DFT results

Mg$_2$Cd$_3$S$_4$Se (R3m) by MACE-MPA-0 (machine-learned potential) → frequency of the lowest Γ-point optical mode (negative values denote imaginary frequencies) 25.58 cm-1